Computed values

TaW3MoN5 (P3m1), neutral W-on-Mo antisite, 40-atom cell, from the pure elements | r2SCAN+D3(BJ)-ATM (remark: doubtful: the cells may differ in a second way, such as a distortion that only some of them made, so their differences needn't come from the stated change) | defect formation energy 0.53 eV
UCuGa (P6_3/mmc), (10-10) slab, 11.9 Å film | GGA-PBEsol | density of states within about 0.2 eV of the Fermi level 1.597 states/eV per atom | spin polarisation near the Fermi level 44.18 % | largest spin moment on one atom 1.984 μB
dimagnesium silicate (P-3m1), Ir substituting for Mg (site 1 of 2), 1 in 12 | PET-OMat-S+D3(BJ) (machine-learned potential) | substitution energy 7.69 eV
LaCu5 (F-43m), neutral Cu vacancy (6-fold site), 24-atom cell, La-rich | r2SCAN+SOC (remark: doubtful: it includes the strain energy of another functional's geometry) | defect formation energy 0.49 eV
CdMg3ZnO5 (P1) | GGA-PBEsol | onset of strong absorption (10 per μm) 3.033 eV | reflectance at 589 nm 13.69 % | refractive index at 589 nm 2.141 | extinction coefficient at 589 nm 0.238 | refractive index at 193 nm 2.049 | extinction coefficient at 193 nm 0.572
Ca2HFBrCl (I2_12_12_1) | optB88-vdW (remark: doubtful) | hole mass (harmonic mean over directions) 1.566 m_e
ScBiO4 (P2/c), (001) slab, 8.0 Å film | HISS | calculated band gap 2.85 eV
PdAu3Al (C2/m) | EAM (force field) | bulk modulus 145 GPa
SrHf14Si9 (P1), far pair | HSE | density of states within about 0.4 eV of the Fermi level 0.395 states/eV per atom
TiPt3Si6 (P3m1) | GGA-PBEsol (remark: without LO-TO splitting) | top optical phonon 370 cm⁻¹
Cr4BC (I422) | TPSS | density of states within about 0.4 eV of the Fermi level 0.834 states/eV per atom
Li4NpO5 (I4/m) | r²SCAN | shear modulus (Hill average) 59.26 GPa | Young's modulus (Hill average) 146.0 GPa | elastic constant C11 152.2 GPa | elastic constant C12 46.94 GPa | elastic constant C13 56.93 GPa | elastic constant C33 198.5 GPa
Sn8Ge7Si (P3m1), neutral Sn vacancy (site 4 of 8), 48-atom cell, from the pure elements | r²SCAN | defect formation energy 1.00 eV
MgZn4 (C2/m), In substituting for Zn (site 1 of 2), 1 in 24 | GGA-PBEsol (remark: doubtful) | substitution energy 0.16 eV
BaAl4Se7 (Pc), neutral Al monovacancy (site 1 of 4), 24-atom cell | vdW-DF2 | net spin moment of the cell 1.009 μB | largest spin moment on one atom 0.339 μB
CeAu4Zn2 (I4/mmm) | MS-PBEl (remark: doubtful: the cell isn't fully relaxed) | density of states within about 0.4 eV of the Fermi level 0.721 states/eV per atom | spin polarisation near the Fermi level 45.01 % | largest spin moment on one atom 0.759 μB